tetragonal WGeSi [I4mm], (110) facet, 11.6-Å-thick slab
functional: DFT-PBE
E_vac − E_F: 4.34 eV

rutile HfO2, (100) facet, 9.6-Å-thick slab
functional: DFT (LDA)
remark: doubtful: it includes the strain energy of another functional's geometry
surface energy per unit area: 1.63 J/m^2

tetragonal ordered PbS0.5Se0.5 [P4/mmm], (110) facet, 9.0-Å-thick slab
functional: DFT-PBEsol
surface energy per unit area: 0.31 J/m^2

monoclinic tin silicide (Sn5Si9) [Cm], B_Si center (site 4 of 9), 1/27 substitution
functional: DFT (LDA)
DOS near E_F (about ±0.4 eV): 0.094 states/eV per atom

trigonal Pb3S2Se [P-3m1], Va_Se^{×} center, 36-atom cell, chemical potentials of the pure elements
functional: SevenNet-0 (machine-learned potential)
energy of formation: 1.34 eV

orthorhombic intermetallic Fe3Co [Cmmm], (010) facet, 6.0-Å-thick slab
functional: MACE-MPA-0 (machine-learned potential)
surface energy per unit area: 2.42 J/m^2

CdI2-type GeI2 [P-3m1]
functional: DFT (LDA)
remark: doubtful
hole effective mass (harmonic mean over directions): 0.861 m_0

alpha-Sn [Fd-3m], Ga_Sn center, 1/32 substitution
functional: DFT-PBEsol
remark: doubtful
DOS near E_F (about ±0.4 eV): 0.145 states/eV per atom

orthorhombic platinum germanide (Pt3Ge2) [Cmcm]
functional: DFT-PBEsol
lattice constant a: 3.457 Å
unit cell dimension b: 12.17 Å
cell parameter along the c axis: 7.597 Å
density ρ: 15.18 g/cm³
mean NN distance: 2.558 Å
average distance from Ge to its 7 nearest neighbors: 2.584 Å

WC-type NbN [P-6m2], neutral N interstitial, 54-atom cell
functional: DFT (r2SCAN)
DOS near E_F (about ±0.4 eV): 0.124 states/eV per atom

tetragonal barium hafnium ruthenium oxide (Ba2HfRuO6) [P4/mmm]
functional: DFT (r2SCAN)
remark: not the ground state
lattice constant a: 4.093 Å
cell parameter along the c axis: 8.187 Å

orthorhombic Na4Li2MnBrCl7 [Pmm2], two dopants in close proximity
functional: DFT-PBE
minimum distance between the two bromine atoms: 3.969 Å

monoclinic indium gallium nitride (InGa5N6) [Pm], Va_N^{×} center (site 5 of 6), 24-atom host supercell
functional: DFT (LDA)
theoretical largest eigenvalue gap in the neighborhood of the Fermi level: 1.534 eV
theoretical HOMO-LUMO gap: 0.000 eV

monoclinic palladium nickel silicide (PdNiSi) [Cm], Cu_Si center (next to 4 Ni and 5 Pd), 1/9 substitution
functional: DFT (r2SCAN)
remark: doubtful: it includes the strain energy of another functional's geometry
energy of substitution: 2.31 eV

orthorhombic chromium titanium zirconium nitride (CrTiZrN3) [Imm2]
functional: DFT (r2SCAN)
DOS near E_F (about ±0.2 eV): 0.311 states/eV per atom
spin polarisation near the Fermi level: -20.37 %
highest spin moment of any atom: 2.815 Bohr magnetons

triclinic indium gallium aluminum oxide (InGa2AlO6) [P1]
functional: MACE-MPA-0 (machine-learned potential)
volume per atom: 11.4 Å3/atom

tetragonal hafnium zirconium titanium oxide (HfZr2TiO8) [I-42m]
functional: DFT-PBEsol
remark: doubtful: the cell and its end members may not have kept one structure
ΔE_mix vs. I-42m HfZr3O8 and I-42m HfTi3O8: -21.70 meV per atom

Ta3Nb3CP5 [R32]
functional: PET-OMat-S (machine-learned potential)
bulk modulus B_0: 145 GPa

LaYO3 [P21/m], (010) surface, 7.5 Å film
functional: DFT-PBEsol
remark: doubtful: it includes the strain energy of another functional's geometry
surface energy per unit area: 1.18 J/m^2

monoclinic MnPS3 [C2/m], two-dimensional structure, 1-layer
functional: rVV10
remark: not the ground state
cleaving energy: 0.33 J/m^2

rhombohedral ordered Sn0.25Si0.75 [R3m], Al_Si center (next to 4 Si), 1/21 substitution
functional: SCAN
theoretical largest eigenvalue gap in the neighborhood of the Fermi level: 0.446 eV
theoretical HOMO-LUMO gap: 0.000 eV

monoclinic Cd3SSeTe [Cm], (010) facet, 4.3-Å-thick slab
functional: HSE06@PBE
electron affinity: 3.37 eV

triclinic HgSbS3 [P-1], two-dimensional structure, thickness of 2 layers
functional: PBE+D3(BJ)
electron affinity: 5.08 eV

trigonal tungsten titanium nitride (WTiN2) [P-3m1], (10-10) facet, 7.4-Å-thick slab
functional: DFT-PBEsol
DOS near E_F (about ±0.2 eV): 0.534 states/eV per atom